monoclinic (P21/c) Hf0.5Zr0.5O2 with Sr on 3.12% of the cation sites and compensating vacancies on 1.56% of the O sites, clamped to the polar phase's (111) plane at -1% biaxial strain, in its own lowest orientation, one quasi-random Zr16Hf15SrO63 cell / r2SCAN+rVV10 (remark: the monoclinic phase is strongly distorted) / average Bader charge of Sr: 1.60 e / average Bader charge of Hf: 2.72 e / average Bader charge of Zr: 2.69 e / average Bader charge of O: -1.36 e
polar orthorhombic (Pca21) Hf0.5Zr0.5O2 with Sr on 6.25% of the cation sites and compensating vacancies on 3.12% of the O sites, (001) film at 0% biaxial strain, one quasi-random Hf15Zr15Sr2O62 cell / r2SCAN+rVV10 / average Bader charge of Sr: 1.60 e / average Bader charge of Hf: 2.72 e / average Bader charge of Zr: 2.68 e / average Bader charge of O: -1.36 e
tetragonal P42/nmc HfO2 with Sr substituting 6.25% of the cation sites and charge-compensating vacancies on 3.12% of the O sites, in-plane lattice fixed to the polar phase's (111) plane at -2% biaxial strain, most stable orientation of this phase, one Hf30Sr2O62 special quasirandom structure / r2SCAN+rVV10 (remark: the tetragonal cell is distorted, and is tetragonal only on average) / average Bader charge of Sr: 1.60 e / average Bader charge of Hf: 2.72 e / average Bader charge of O: -1.37 e
tetragonal (P42/nmc) ZrO2 with Sr on 3.12% of the cation sites and compensating vacancies on 1.56% of the O sites, clamped to the polar phase's (111) plane at +3% biaxial strain, in its own lowest orientation, one quasi-random Zr31SrO63 cell / r2SCAN+rVV10 (remark: the tetragonal cell is distorted, and is tetragonal only on average) / average Bader charge of Sr: 1.60 e / average Bader charge of Zr: 2.69 e / average Bader charge of O: -1.35 e
antipolar orthorhombic (Pbca) HfO2 with Sr on 3.12% of the cation sites and compensating vacancies on 1.56% of the O sites, clamped to the polar phase's (001) plane at +1% biaxial strain, in its own lowest orientation, one quasi-random Hf31SrO63 cell / r2SCAN+rVV10 / average Bader charge of Sr: 1.60 e / average Bader charge of Hf: 2.73 e / average Bader charge of O: -1.37 e
monoclinic P21/c phase of ZrO2 with 3.12% of the O atoms removed for charge compensation and 6.25% of the cations replaced by Sr, layer by layer, in adjacent cation planes normal to the b axis of the ferroelectric phase, unstrained Zr30Sr2O62 supercell / r2SCAN+rVV10 / average Bader charge of Sr: 1.59 e / average Bader charge of Zr: 2.67 e / average Bader charge of O: -1.34 e
vacancy-compensated Sr-doped ZrO2 (monoclinic, P21/c) with 3.12% Sr on cation sites and 1.56% vacancies on O sites, zero external stress, random alloy modelled by one Zr31SrO63 SQS / r2SCAN+rVV10 / average Bader charge of Sr: 1.59 e / average Bader charge of Zr: 2.68 e / average Bader charge of O: -1.34 e